Simulation summary

Ta₂Sc₇RbB₁₆O₂ (P2/m) by r2SCAN+rVV10 => magnetic moment 0.00 μ_B/atom
BaPbO3 (R-3c) by r²SCAN => magnetic moment 0.00 μ_B/atom
DyTlSe₂ (R3̄m) by HSE06+D3 (remark: 4f moments left out) => magnetic moment 0.00 μ_B/atom
KCuIn2Se4 (I-42m) by r2SCAN+rVV10 => magnetic moment 0.00 μ_B/atom
MnSiTe₃ (R3̄) by r²SCAN => magnetic moment 0.80 μ_B/atom
GeSi₃ (R3̄m) by r2SCAN+rVV10 => magnetic moment 0.00 μ_B/atom
Bi3VMoSiO12 (P1) by r²SCAN => magnetic moment 0.00 μ_B/atom
Y₄CaGe₄Te (Pmmn) by r²SCAN => magnetic moment 0.00 μ_B/atom
Sn₂Zr₉C₆Sb₂ (P2/m) by r²SCAN => magnetic moment 0.00 μ_B/atom
V₃Al₃O₈ (R3̄m) by r²SCAN (remark: the magnetic order is undecided) => magnetic moment 0.00 μ_B/atom
PtY₂ (Pnma) by r²SCAN => magnetic moment 0.00 μ_B/atom
OsSiTe (P2₁/c) by r2SCAN+rVV10 => magnetic moment 0.00 μ_B/atom
SrCaSi (Pnma) by PBEsol => magnetic moment 0.00 μ_B/atom
ZnK₂Si (Cmcm) by r²SCAN => magnetic moment 0.00 μ_B/atom
OsSc₂ (I4/mmm) by r²SCAN => magnetic moment 0.00 μ_B/atom
Ba₂Na₂CsH₅I₂ (I4/mmm) by r²SCAN => magnetic moment 0.00 μ_B/atom
TaHO₂ (R3m) by r2SCAN+rVV10 => magnetic moment 0.00 μ_B/atom
GeAs2Te5 (Pnma) by PBEsol => magnetic moment 0.00 μ_B/atom
Al2SiO4F2 (Pnma) by r²SCAN => magnetic moment 0.00 μ_B/atom
AlIn₃Rh₄ (P2/m) by r²SCAN => magnetic moment 0.00 μ_B/atom
Na2Zn7Sn2As8 (P-4m2) by r2SCANh => magnetic moment 0.00 μ_B/atom
InMg₈Te₆Se₃ (P1) by HSEsol => magnetic moment 0.00 μ_B/atom
Al₂Ru₃ (I4/mmm) by r²SCAN (remark: the magnetic order is undecided) => magnetic moment 0.00 μ_B/atom
In2GeS4 (C2/m) by r2SCANh => magnetic moment 0.00 μ_B/atom